Calculated properties

In$_{4}$Al$_{3}$NAs$_{6}$ (No. 160), +1.5% equibiaxial strain in (0001)
functional: hybrid DFT (HSE06)
calculated bandgap: 0.00 eV

ZnO$_{2}$ (No. 205), [111] axis strained uniaxially by -1.5%
functional: PET-MAD-S 1.6+D3(BJ) (machine-learned potential)
mean atomic volume: 9.5 Å³ per atom